Calculated properties

Formula; Symmetry; Theory; Remark; Formation energy [eV per atom]
Sn6Se2Te3S; C2; SevenNet-l3i5 (machine-learned potential); -; -0.35
Zr4ZnSn; I422; GGA-PBEsol; -; -0.34
Mo2Pb3Sb; Fmm2; DFT-LDA; -; 0.29
Nb3Co2Mg3; P-62m; GGA-PBEsol; -; 0.08
LaRhP; P-6m2; rev-vdW-DF2; -; -1.25
Ti6O; P-31m; TPSS; -; -0.84
CaCd2ZnSe4; R3m; r²SCAN; -; -1.04
NaScS2; P-3m1; DFT-LDA; -; -2.03
BaMg2P2O8; P-3; MACE-MPA-0 (machine-learned potential); -; -2.89
MgZn3S4; Amm2; r2SCAN+D3(BJ); doubtful: it includes the strain energy of another functional's geometry; -1.19
Tl3AsO4; P6_3; GAM; doubtful: it includes the strain energy of another functional's geometry; -1.04
ZrTiSb2O; C2/m; r2SCAN+D3(BJ); -; -1.32